4H-silicon carbide, Ga_i migration, path: the lowest for long-range travel within one plane, charge +1 by r²SCAN (remark: a rival form or path lies close; it may have changed its form; not checked against measurements) -> Em at -2% biaxial (001) in-plane strain 1.796 eV
WC-type tantalum nitride, diffusion of the Mn_Ta-V_Ta complex, path: the lowest for long-range travel within one plane by GGA-PBEsol (remark: a rival form or path lies close; a doubtful electronic state; it may have changed its form; not checked against measurements) -> Em at -2% biaxial (001) in-plane strain 3.344 eV
ZrSiO4 (I41/amd), P migration by the interstitial mechanism, path: the lowest for long-range travel along one line, charge -1 by r²SCAN (remark: a rival form or path lies close; it may have changed its form; not checked against measurements) -> Em at -2% biaxial (001) in-plane strain 0.684 eV
baddeleyite (zirconia), La_i migration, path: the lowest for long-range travel along one line, charge +3 by r²SCAN (remark: a rival form or path lies close; it may have changed its form; not checked against measurements) -> Em at -2% biaxial (001) in-plane strain 1.716 eV
beta-silicon nitride, P_i migration, path: the lowest for long-range travel along one line, charge +1 by r²SCAN (remark: a rival form or path lies close; a doubtful electronic state; it may have changed its form; not checked against measurements) -> Em at -2% biaxial (001) in-plane strain 0.278 eV, Em under [100] uniaxial stress at -1% strain (most favourable orientation) 0.275 eV
β-gallium oxide, Mn_i migration, path: the lowest for long-range travel along one line, charge +2 by r²SCAN (remark: a rival form or path lies close; the supercell may bias an open shell's anisotropy; it may have changed its form; not checked against measurements) -> Em at -2% biaxial (001) in-plane strain 0.955 eV